{"compound": "hydroxylated α-cristobalite SiO2(101) with 4.9 single silanols per nm²", "system": "reaction O-MoCl4* + NH3 → O-MoCl3(NH2)* + HCl (co-reactant's ligand exchange; following O-H* + MoCl5 → O-MoCl4* + HCl; the grafted Mo is bonded to one O of the surface), 1.63 nm² simulation cell", "method": "r²SCAN+rVV10", "transition-state interatomic distance of the H–Cl bond made in the reaction [Å]": 1.30, "transition-state interatomic distance of the Mo–N bond made in the reaction [Å]": 1.93, "R(N-H) in the transition-state geometry, bond broken [Å]": 2.12, "R(Mo-Cl) in the transition-state geometry, bond broken [Å]": 4.51, "lower bound on the TS imaginary frequency [1/cm]": 64}
{"compound": "otherwise H-covered Si(001)-2×1", "system": "reaction Cl* + H* → HCl(g) (recombinative desorption; both atoms leave one Si atom) with both atoms from the first of two neighbouring top atoms that aren't dimerised (SiH-Cl and SiH-H), 2.36 nm² cell", "method": "r²SCAN+rVV10", "transition-state interatomic distance of the H–Cl bond made in the reaction [Å]": 1.46, "R(Si-H) in the transition-state geometry, bond broken [Å]": 1.79, "R(Si-Cl) in the transition-state geometry, bond broken [Å]": 2.88, "lower bound on the TS imaginary frequency [1/cm]": 164}
{"compound": "Ge(100)-(2×1) with H-Ge-Ge-H surface dimers (one H per dimer atom)", "system": "reaction Ge-H* + BCl3 → Ge-BCl2* + HCl, 1.28 nm² periodic slab model", "method": "r²SCAN+rVV10", "dTS(H–Cl) of the bond formed in the reaction [Å]": 1.57, "dTS(B–Ge) of the bond formed in the reaction [Å]": 2.22, "Ge–H separation at the saddle point for the bond that breaks [Å]": 1.96, "lower limit of the transition-state imaginary frequency [1/cm]": 638}